DFT results

At the r²SCAN level, TiV2C (space group Cmcm) shows a states at the Fermi level per eV per atom of its element (Ti 3d) of 0.58, a states at the Fermi level per eV per atom of its element (V 3d) of 0.97 and a states at the Fermi level per eV per atom of its element (C 2p) of 0.087.
According to r²SCAN, monoclinic KH5P2O8 (space group No. 14) has a volume of 11.4 Å³ per atom.
At the r²SCAN shifted to the HSE06 gap level, tetragonal FrIF4 (space group No. 140) shows a refractive index at 589 nm (across c) of 1.57 and a refractive index at 589 nm (along c) of 1.68.
At the r²SCAN level, monoclinic Pd2Y3Ge4 (space group No. 12) shows a resistivity times mean free path along worst axis of 55.0 ×10⁻¹⁶ Ω m².
At the r²SCAN+U level, monoclinic U2Tl5Br12 (space group No. 12) shows a volume of 40.6 Å³ per atom.
According to r²SCAN+SOC, monoclinic Cd2CuF8 (space group No. 12) has an orbital moments (spins along [0.53 0 1], Cu) of 0.026 μB and an orbital moments (spins along b, Cu) of 0.025 μB.
According to HSE06, tetragonal Cr2Tl3Cl7 (space group No. 139) has a sizes of the largest moments within atomic spheres (Cr) of 3.54 μB.
At the r²SCAN+rVV10 level, monoclinic InCu2Te3 (space group No. 9) (remark: metallic, and in good metals electrons carry most of the heat) shows a bulk over shear modulus of 3.27, a longitudinal sound speed of 3.57 km/s, a transverse sound speed of 1.66 km/s, a mean sound speed of 1.87 km/s, a Debye temperature of 184 K and a minimum lattice thermal conductivity of 0.42 W/(m K).
At the r²SCAN level, tetragonal AlPt6Fe (space group No. 123) shows a nearest neighbours (Fe–Pt) of 2.75 Å, a nearest neighbours (Pt–Al) of 2.75 Å and a nearest neighbours (Pt–Pt) of 2.75 Å.
At the r²SCAN level, BaZn5 (space group Cmcm) shows a shear modulus of 33.3 GPa, a Young's modulus of 83.8 GPa, a Poisson ratio of 0.26, a density of 6.54 g/cm³, a hydrostatic bulk modulus of 57.4 GPa and a universal anisotropy index of 0.21.
According to r²SCAN, monoclinic W8Ta2Ti (space group No. 12) has a plasma frequency of 5.86 eV, a rms Fermi velocity of 6.67 ×10⁵ m/s, a resistivity times mean free path of 10.2 ×10⁻¹⁶ Ω m², a lowest plasma frequency of 5.29 eV, a highest plasma frequency of 6.41 eV and a resistivity times mean free path along best axis of 8.55 ×10⁻¹⁶ Ω m².
According to r²SCAN+U, Na2FeAtO6 (space group P21/c) has a hole mass (at 4° from the normal to the ab plane) of 0.78 m_e, a hole mass (along b) of 1.6 m_e and a hole mass (at 4° from a) of 1.7 m_e.
At the r²SCAN level, KTaO3 (space group Pm-3m) shows a shear modulus of 135 GPa, a Young's modulus of 334 GPa, a Poisson ratio of 0.23, a density of 7.01 g/cm³, a hydrostatic bulk modulus of 209 GPa and a universal anisotropy index of 0.39. Experimentally, it has a shear modulus of 124 GPa, a Young's modulus of 316 GPa, a Poisson's ratio of 0.27, a density of 7.013 g/cm³ (perovskite type, X-ray cell volume) and a bulk modulus of 235 GPa (cubic perovskite, adiabatic).
At the r²SCAN level, orthorhombic Hf3S (space group No. 63) shows a density of 12.5 g/cm³.
At the r²SCAN level, tetragonal AlRu3Hf2 (space group No. 123) shows an electrons per atom (filled shells, Hf 5d) of 2.9, a band centre from the Fermi level (filled shells, Hf 5d) of -2.65 eV, an electrons per atom (filled shells, Ru 4d) of 7.4, a band centre from the Fermi level (filled shells, Ru 4d) of -2.25 eV, an electrons per atom (filled shells, Al 3p) of 2.0 and a band centre from the Fermi level (filled shells, Al 3p) of -3.41 eV.
At the HSE06 level, trigonal MoV2Te2Se4 (space group No. 156) shows a theoretical band gap of 0.00 eV.